We ran r2SCAN on the CaOSc2 (001) surface (P4/nmm) and found that its workfunction is 2.79 eV.
We ran r2SCAN on the B2GaMn2 (111) surface (Cmmm) and found that its workfunction is 4.71 eV.
When the B2Mo3 (201) surface (P4/mbm) is calculated with r2SCAN, the workfunction is 4.68 eV.
When the (001) surface of PtCd (Pmma) is calculated with r2SCAN, the workfunction is 4.56 eV.
When the ReTa2Zn (110) surface (Fm-3m) is calculated with PBEsol, the workfunction is 4.62 eV.
We ran r2SCAN+rVV10 on the Ba2La2S2Sb3Th (001) surface (I4/mmm) and found that its workfunction is 1.56 eV.
We ran PBEsol on the (101) surface of ErRh3Be2 (Imma) and found that its workfunction is 4.44 eV.
When the BCo2Fe (111) surface (Pnma) is calculated with r2SCAN, the workfunction is 4.48 eV.
We ran r2SCAN on the (110) surface of Sc3Ag2Zn2 (I4mm) and found that its workfunction is 3.89 eV.
We ran r2SCAN on the (110) surface of Sc4HfN5 (I4/mmm) and found that its workfunction is 2.29 eV.
We ran r2SCAN on the PdSn6Y2 (131) surface (Cmmm) and found that its workfunction is 4.01 eV.
When the NTa2Zn2 (01-11) surface (P-3m1) is calculated with r2SCAN, the workfunction is 4.00 eV.
When the (10-14) surface of UTaC2 (R-3m) is calculated with r2SCAN, the workfunction is 2.89 eV.
When the Al3MnSc2 (11-23) surface (R-3m) is calculated with r2SCAN, the workfunction is 3.92 eV.
We ran PBEsol on the BGe2Pt4Si (20-1) surface (P2_1) and found that its workfunction is 4.91 eV.
When the (10-10) surface of Ta2Co3Si (P63/mmc) is calculated with r2SCAN, the workfunction is 4.96 eV.